Q: What does RPBE + transition-state theory with r2SCAN vibrations give for the Si surface vacancy on C11b MoSi2(103) with Mo/Si termination (unreconstructed surface) (remark: the same calculation in r2SCAN missed its lab check on pure metals' adatoms; this ideal face wouldn't be stable in equilibrium; may not be converged with the cell's size)?
A: The log10 surface mass diffusivity δD [cm³/s], stoichiometric crystal, across [010], 100 °C is -48.7, the log10 surface mass diffusivity δD [cm³/s], stoichiometric crystal, across [010], 300 °C is -34.8 and the log10 surface mass diffusivity δD [cm³/s], stoichiometric crystal, across [010], 400 °C is -30.9.

Task: estimate the RPBE + transition-state theory with r2SCAN vibrations result for the Si vacancy on the Si/W-terminated (110) surface of C11b WSi2 (unreconstructed surface) (remark: the same calculation in r2SCAN missed its lab check on pure metals' adatoms; this ideal face wouldn't be stable in equilibrium; may not be converged with the cell's size).
Answer: common logarithm of the surface mass-transport product δD (cm³/s) for diffusion along [-110] in stoichiometric material at 100 °C -34.7, common logarithm of the surface mass-transport product δD (cm³/s) for diffusion along [-110] in stoichiometric material at 300 °C -26.1 and common logarithm of the surface mass-transport product δD (cm³/s) for diffusion along [-110] in stoichiometric material at 400 °C -23.8